polar orthorhombic (Pca21) ZrO2 with C on 3.12% of the anion sites and compensating vacancies on 3.12% of the O sites, stress-free, Zr32C2O60 cell, single domain, axis 1 the long one and 3 along the polarization as counted from fluorite by r2SCAN+rVV10 (remark: not checked against measurements) => piezoelectric modulus e33 -0.82 C m⁻², piezoelectric modulus e31 -0.69 C m⁻², piezoelectric modulus e32 -1.28 C m⁻², piezoelectric modulus e15 -0.03 C m⁻², piezoelectric modulus e24 0.93 C m⁻²
lithium- and titanium-codoped wurtzite GaN, with 8.33% and 16.7% of cation sites occupied, respectively, stress-free, one quasi-random Ga36Ti8Li4N48 cell, single domain by DFT-LDA (remark: not checked against measurements) => piezoelectric modulus e33 1.15 C m⁻², piezoelectric modulus e31 -0.38 C m⁻², piezoelectric modulus e15 -0.23 C m⁻², e31,f -0.80 C m⁻²